Relaxed structures from a DFT study of these cases:
- tetrakis(dimethylamido)hafnium adsorbed on a full inhibitor layer of butanoic acid (bound by nPrCOOH → C4H7O2* + ½ H2; 6.1 per nm²) on bare Cu(111)
- the reaction [C4H7O2]* + Hf(NMe2)4 → NMe2* + [C4H7O2]Hf(NMe2)3* (Hf(NMe2)4 = tetrakis(dimethylamido)hafnium) at a full inhibitor layer of butanoic acid (bound by nPrCOOH → C4H7O2* + ½ H2; 6.1 per nm²) on bare Cu(111)
- the reaction Hf(NMe2)4 → C8H23HfN4* + H* (by C-H scission; Hf(NMe2)4 = tetrakis(dimethylamido)hafnium) at a full inhibitor layer of butanoic acid (bound by nPrCOOH → C4H7O2* + ½ H2; 6.1 per nm²) on bare Cu(111)
- the reaction Hf(NMe2)4 → Hf(NMe2)3* + NMe2* (Hf(NMe2)4 = tetrakis(dimethylamido)hafnium) at a full inhibitor layer of butanoic acid (bound by nPrCOOH → C4H7O2* + ½ H2; 6.1 per nm²) on bare Cu(111)
- tetrakis(dimethylamido)hafnium adsorbed on a full inhibitor layer of butanoic acid (bound by nPrCOOH → C4H7O2* + ½ H2; 6.1 per nm²), less one molecule per cell, on bare Cu(111)
- the reaction Hf(NMe2)4 → C8H23HfN4* + H* (by C-H scission; Hf(NMe2)4 = tetrakis(dimethylamido)hafnium) at a full inhibitor layer of butanoic acid (bound by nPrCOOH → C4H7O2* + ½ H2; 6.1 per nm²), less one molecule per cell, on bare Cu(111)
- the reaction [C4H7O2]* + Hf(NMe2)4 → NMe2* + [C4H7O2]Hf(NMe2)3* (Hf(NMe2)4 = tetrakis(dimethylamido)hafnium) at a full inhibitor layer of butanoic acid (bound by nPrCOOH → C4H7O2* + ½ H2; 6.1 per nm²), less one molecule per cell, on bare Cu(111)
- the reaction Hf(NMe2)4 → Hf(NMe2)3* + NMe2* (Hf(NMe2)4 = tetrakis(dimethylamido)hafnium) at a full inhibitor layer of butanoic acid (bound by nPrCOOH → C4H7O2* + ½ H2; 6.1 per nm²), less one molecule per cell, on bare Cu(111)

They can include metastable forms and reference structures, such as a clean host or a free molecule. Learned potentials proposed many of the starting structures, and made any amorphous part.

A slab (C40Cu108H80HfN4O16), relaxed in r2SCAN+rVV10 with the first 54 atoms held:
249
Lattice="13.0813 0 0 -6.5407 11.3288 0 0 0 32.5" pbc="T T F"
Cu 2.907 0 6
Cu 7.267 0 6
Cu 11.628 0 6
Cu 0.727 1.259 6
Cu 5.087 1.259 6
Cu 9.448 1.259 6
Cu -1.454 2.518 6
Cu 2.907 2.518 6
Cu 7.267 2.518 6
Cu 0.727 3.776 6
Cu 5.087 3.776 6
Cu 9.448 3.776 6
Cu -1.454 5.035 6
Cu 2.907 5.035 6
Cu 7.267 5.035 6
Cu -3.634 6.294 6
Cu 0.727 6.294 6
Cu 5.087 6.294 6
Cu -1.454 7.553 6
Cu 2.907 7.553 6
Cu 7.267 7.553 6
Cu -3.634 8.811 6
Cu 0.727 8.811 6
Cu 5.087 8.811 6
Cu -5.814 10.07 6
Cu -1.453 10.07 6
Cu 2.907 10.07 6
Cu 1.454 0 8.056
Cu 5.814 0 8.056
Cu 10.174 0 8.056
Cu -0.727 1.259 8.056
Cu 3.634 1.259 8.056
Cu 7.994 1.259 8.056
Cu 1.454 2.518 8.056
Cu 5.814 2.518 8.056
Cu 10.174 2.518 8.056
Cu -0.727 3.776 8.056
Cu 3.634 3.776 8.056
Cu 7.994 3.776 8.056
Cu -2.907 5.035 8.056
Cu 1.454 5.035 8.056
Cu 5.814 5.035 8.056
Cu -0.727 6.294 8.056
Cu 3.634 6.294 8.056
Cu 7.994 6.294 8.056
Cu -2.907 7.553 8.056
Cu 1.454 7.553 8.056
Cu 5.814 7.553 8.056
Cu -5.087 8.811 8.056
Cu -0.727 8.811 8.056
Cu 3.634 8.811 8.056
Cu -2.907 10.07 8.056
Cu 1.454 10.07 8.056
Cu 5.814 10.07 8.056
Cu 4.361 10.05 10.045
Cu 2.149 1.239 10.142
Cu 6.531 1.251 10.133
Cu 10.877 1.276 10.108
Cu -0.013 2.49 10.092
Cu 4.353 2.506 10.064
Cu 8.694 2.5 10.116
Cu -2.164 3.746 10.108
Cu 2.197 3.759 10.097
Cu 6.557 3.755 10.118
Cu -0.003 5.033 10.079
Cu 4.34 5.044 10.125
Cu 8.705 5.021 10.081
Cu -2.172 6.309 10.106
Cu 6.523 6.275 10.121
Cu -0.023 7.516 10.135
Cu 8.718 7.533 10.064
Cu -2.18 8.807 10.139
Cu 2.177 8.774 10.085
Cu 6.524 8.791 10.103
Cu -4.371 10.058 10.131
Cu -0.008 10.075 10.09
Cu -2.206 11.315 10.131
Cu 2.184 11.303 10.084
Cu 6.555 11.302 10.094
Cu 2.161 6.283 10.163
Cu 4.335 7.51 10.151
Cu 0.726 3.777 12.017
Cu 5.106 3.794 12.044
Cu 2.908 10.025 12.047
Cu 5.052 11.322 11.998
Cu 5.098 1.289 12.102
Cu 9.45 1.264 12.133
Cu 2.901 2.501 12.111
Cu 9.485 3.75 12.092
Cu -1.472 5.019 12.096
Cu 7.318 5.01 12.147
Cu -3.593 6.229 12.065
Cu 7.281 7.518 12.074
Cu -3.632 8.777 12.104
Cu 0.721 8.789 12.05
Cu 5.086 8.777 12.088
Cu -1.431 10.099 12.149
Cu 0.757 11.3 12.116
Cu 0.657 1.233 12.201
Cu 2.917 5.005 12.183
Cu 0.669 6.252 12.221
Cu 2.83 7.514 12.249
Cu 7.191 10.066 12.179
Cu -3.703 11.282 12.19
Cu 7.259 2.529 12.254
Cu -1.446 2.565 12.298
Cu 5.105 6.289 12.252
Cu -1.473 7.551 12.258
O 8.431 7.996 13.741
O 4.084 9.545 13.694
O 8.511 0.459 13.832
N -0.416 1.785 13.828
O 4.016 2.03 13.799
H 11.145 0.322 14.126
H 1.23 3.086 14.138
O 2.74 4.935 14.13
O 7.332 5.105 14.089
O -1.003 10.124 14.088
O 2.916 0.129 14.218
O 0.7 5.873 14.162
O -1.53 7.947 14.23
O 7.117 9.739 14.211
O 7.237 2.229 14.322
O 5.431 6.292 14.257
O 2.736 7.906 14.358
C 3.627 1.088 14.586
C 3.528 8.826 14.614
C 7.848 8.799 14.567
C 11.9 0.884 14.684
C 7.907 1.238 14.668
C 0.493 2.509 14.706
C 1.716 5.371 14.725
C 6.359 5.585 14.739
C -1.207 9.052 14.737
H 10.891 3.51 15.04
H -3.324 5.803 15.122
H 12.561 0.161 15.174
H 1.053 1.791 15.323
H -0.034 3.195 15.382
H 11.361 1.445 15.462
H -1.642 5.735 15.575
H 9.316 3.564 15.822
H 5.13 0.653 15.908
C 10.35 3.907 15.91
C -2.641 5.437 15.896
C 4.161 1.16 15.986
C 8.164 8.499 15.999
C 4.005 9.162 15.997
H 4.327 10.205 15.993
C 8.078 0.832 16.11
H 8.001 7.426 16.137
H -3.83 8.61 16.055
H 4.92 8.566 16.084
H 4.375 2.204 16.217
H 5.881 4.178 16.19
C 6.323 5.183 16.195
C 1.691 5.267 16.227
H 0.776 7.982 16.239
C -1.028 9.118 16.237
H 1.169 11.128 16.155
H 9.156 0.752 16.291
H 2.223 3.202 16.427
H 3.584 4.29 16.445
H 7.357 5.033 16.52
H -0.647 7.034 16.507
H -0.591 10.085 16.495
H 0.657 5.161 16.559
H 2.035 6.239 16.594
H -2.018 9.094 16.707
H -3.454 10.814 16.739
C 2.561 4.167 16.807
H 4.531 6.172 16.842
C -0.178 7.978 16.769
H -5.43 10.368 16.915
H 6.379 1.837 16.965
H 2.146 9.412 17.029
C 3.318 0.5 17.059
H 2.359 1.024 17.142
H 5.992 7.092 17.116
H 6.413 9.16 17.054
C 7.492 9.303 17.091
C 7.432 1.68 17.191
H 7.894 2.668 17.204
C 10.922 3.336 17.169
C -2.983 6.061 17.244
C 5.573 6.084 17.158
H -2.949 7.146 17.197
H 2.853 7.824 17.226
C 3.092 8.888 17.175
H 9.097 5.778 17.582
O -1.048 3.759 17.659
O 10.276 2.483 17.849
H -2.273 5.759 18.017
H 0.087 1.451 18.312
C 2.503 4.168 18.325
C 0.024 8.067 18.271
C 4.015 0.479 18.412
H -1.637 11.174 18.385
H 7.176 0.004 18.543
C -5.061 8.88 18.457
H -3.989 9.081 18.545
C 3.721 9.341 18.484
H 3.921 10.417 18.473
H 6.155 11.095 18.488
C 7.586 1.018 18.554
C 5.678 5.558 18.583
H 0.665 7.259 18.631
H 7.879 7.807 18.61
H 0.487 9.014 18.564
H 4.34 1.48 18.709
H 1.48 4.017 18.676
H 5.297 4.536 18.654
H 2.856 5.12 18.731
H 4.669 8.824 18.668
H 8.637 0.948 18.838
H 3.122 3.378 18.756
H -0.932 7.993 18.799
H 6.721 5.54 18.911
C -0.04 0.64 19.053
H 3.357 0.097 19.195
H 8.618 3.712 19.173
H 7.062 1.575 19.333
H 5.116 6.174 19.288
H 3.062 9.137 19.331
H 7.516 9.399 19.272
H 0.964 0.423 19.449
Hf -1.487 2.902 19.648
N 12.107 1.024 20.093
C 8.726 3.989 20.222
H -0.856 5.715 20.175
H 8.569 5.077 20.31
H 0.904 5.745 20.356
N 10.027 3.609 20.734
N -0.002 3.856 20.675
H 5.047 10.408 20.726
H 7.914 3.502 20.781
C -0.022 5.301 20.751
C 11.951 0.036 21.126
H 2.072 3.706 21.073
H 1.13 2.227 21.35
C 1.107 3.315 21.429
H 6.365 11.162 21.636
H -0.133 5.65 21.79
H 11.236 0.384 21.872
C 10.135 3.949 22.142
H 9.972 5.025 22.309
H 1.031 3.577 22.496
H -1.957 3.694 22.527
H 9.385 3.411 22.739

A slab (C32Cu108H56O16), relaxed in r2SCAN+rVV10 with the first 54 atoms held:
212
Lattice="13.0813 0 0 -6.5407 11.3288 0 0 0 27.5" pbc="T T F"
Cu 2.907 0 6
Cu 7.267 0 6
Cu 11.628 0 6
Cu 0.727 1.259 6
Cu 5.087 1.259 6
Cu 9.448 1.259 6
Cu -1.454 2.518 6
Cu 2.907 2.518 6
Cu 7.267 2.518 6
Cu 0.727 3.776 6
Cu 5.087 3.776 6
Cu 9.448 3.776 6
Cu -1.454 5.035 6
Cu 2.907 5.035 6
Cu 7.267 5.035 6
Cu -3.634 6.294 6
Cu 0.727 6.294 6
Cu 5.087 6.294 6
Cu -1.454 7.553 6
Cu 2.907 7.553 6
Cu 7.267 7.553 6
Cu -3.634 8.811 6
Cu 0.727 8.811 6
Cu 5.087 8.811 6
Cu -5.814 10.07 6
Cu -1.453 10.07 6
Cu 2.907 10.07 6
Cu 1.454 0 8.055
Cu 5.814 0 8.055
Cu 10.174 0 8.055
Cu -0.727 1.259 8.055
Cu 3.634 1.259 8.055
Cu 7.994 1.259 8.055
Cu 1.454 2.518 8.055
Cu 5.814 2.518 8.055
Cu 10.174 2.518 8.055
Cu -0.727 3.776 8.055
Cu 3.634 3.776 8.055
Cu 7.994 3.776 8.055
Cu -2.907 5.035 8.055
Cu 1.454 5.035 8.055
Cu 5.814 5.035 8.055
Cu -0.727 6.294 8.055
Cu 3.634 6.294 8.055
Cu 7.994 6.294 8.055
Cu -2.907 7.553 8.055
Cu 1.454 7.553 8.055
Cu 5.814 7.553 8.055
Cu -5.087 8.811 8.055
Cu -0.727 8.811 8.055
Cu 3.634 8.811 8.055
Cu -2.907 10.07 8.055
Cu 1.454 10.07 8.055
Cu 5.814 10.07 8.055
Cu 2.181 1.238 10.121
Cu 6.534 1.241 10.148
Cu 10.89 1.261 10.063
Cu 0 2.511 10.086
Cu 4.361 2.506 10.071
Cu 8.679 2.503 10.09
Cu 2.188 3.756 10.127
Cu 6.558 3.756 10.131
Cu 10.896 3.753 10.072
Cu 0.009 5.015 10.101
Cu 4.35 5.043 10.12
Cu 8.689 5.024 10.085
Cu -2.18 6.298 10.078
Cu 6.531 6.282 10.136
Cu -0.016 7.508 10.128
Cu 8.71 7.542 10.081
Cu -2.194 8.801 10.14
Cu 2.175 8.781 10.096
Cu 6.516 8.789 10.11
Cu -4.365 10.057 10.131
Cu -0.02 10.071 10.119
Cu 4.359 10.05 10.053
Cu -6.529 11.32 10.084
Cu -2.192 11.303 10.146
Cu 2.158 11.296 10.085
Cu 2.171 6.284 10.16
Cu 4.338 7.522 10.151
Cu 11.589 0.04 12.018
Cu 9.453 1.265 12.044
Cu 0.73 1.254 12.127
Cu 5.111 1.263 12.114
Cu 2.933 2.498 12.129
Cu 11.575 2.515 12.138
Cu 9.453 3.749 12.078
Cu 0.725 3.757 12.124
Cu 5.127 3.788 12.057
Cu -1.498 4.996 12.055
Cu 9.459 6.228 12.055
Cu 7.283 7.547 12.129
Cu -3.664 8.766 12.147
Cu 0.712 8.769 12.06
Cu 5.057 8.815 12.117
Cu 2.903 10.084 12.063
Cu 7.173 10.107 12.117
Cu 2.945 5.003 12.171
Cu 7.305 5.018 12.194
Cu 0.682 6.228 12.217
Cu 5.105 6.313 12.219
Cu -1.487 7.497 12.171
Cu 2.834 7.527 12.233
Cu -1.455 10.045 12.191
Cu -3.69 11.274 12.198
Cu 0.756 11.289 12.191
Cu 7.29 2.495 12.257
O -0.116 2.383 13.646
O 4.044 9.633 13.743
O 4.06 1.998 13.779
O -4.729 8.199 13.879
O 7.783 0.044 14.127
O 2.82 4.817 14.116
O 7.245 5.169 14.143
O 0.714 5.596 14.102
O -1.6 7.621 14.118
O -1.283 9.841 14.144
O 7.002 9.972 14.088
O 2.917 0.134 14.227
O 7.315 2.236 14.249
O 5.416 6.474 14.183
O 2.687 7.937 14.265
H -2.054 3.968 14.543
C 3.679 1.053 14.579
H 10.852 1.295 14.598
C 3.371 8.925 14.591
C 7.714 9.072 14.58
C 1.746 5.142 14.689
C 6.31 5.773 14.739
C -1.404 8.718 14.71
C 7.634 1.131 14.762
C -0.3 2.093 14.937
H 9.554 3.194 15.067
C 11.327 1.968 15.325
C 10.607 3.331 15.333
O 0.62 1.965 15.717
H 5.259 0.531 15.781
C 4.323 1.085 15.933
C 3.526 9.38 16.009
H 3.617 10.468 15.986
H 4.597 2.119 16.142
C 7.853 8.962 16.068
C 1.67 4.988 16.186
C 6.249 5.566 16.234
H 0.353 7.329 16.232
C -1.289 8.675 16.215
H 8.987 0.88 16.347
C 7.91 1.067 16.252
H 11.276 1.503 16.313
H 2.528 3.048 16.261
H -1.191 6.547 16.317
H -4.154 8.965 16.272
H 4.514 9.015 16.305
H 5.957 4.515 16.351
H 0.639 4.734 16.439
H 7.524 7.957 16.352
H 4.307 6.406 16.543
H -0.748 9.567 16.543
H -5.568 11.02 16.541
H 7.429 0.163 16.64
H 8.011 3.171 16.646
H 3.663 4.33 16.638
H -2.869 5.015 16.631
H 7.27 5.62 16.627
H 1.844 5.986 16.605
H -2.297 8.756 16.634
H 6.085 10.049 16.605
C 10.712 4.045 16.671
C -0.628 7.397 16.701
H 1.503 9.261 16.702
C 2.636 3.99 16.794
H -3.276 10.78 16.809
H 5.616 7.495 16.93
C 7.145 10.046 16.86
H 6.458 2.459 16.99
H -1.328 4.213 16.955
C 5.294 6.454 17.009
C 2.495 8.934 17.024
C 3.553 0.466 17.084
C 7.533 2.287 17.072
H 2.464 7.843 17.061
H 2.624 1.019 17.243
H 10.248 3.457 17.466
C -0.516 7.335 18.214
H -1.251 11.173 18.231
C 2.341 3.788 18.273
C 4.387 0.449 18.358
H 1.339 3.369 18.404
C 2.826 9.495 18.401
C 7.324 9.858 18.359
H 2.82 10.588 18.392
C 7.912 2.119 18.536
C 5.23 6.056 18.478
H 0.015 6.437 18.537
H 4.709 1.457 18.633
H 4.927 5.012 18.588
H 0.022 8.201 18.611
H -4.698 9.852 18.632
H 8.984 1.933 18.651
H 3.05 3.101 18.74
H -1.505 7.322 18.682
H 6.896 8.909 18.698
H 3.823 9.178 18.72
H 2.384 4.733 18.823
H 6.843 10.661 18.92
H 7.385 1.274 18.986
H 6.206 6.169 18.957
H 4.515 6.669 19.03
H 7.667 3.011 19.116
H 3.826 0.039 19.2
H 2.113 9.163 19.157
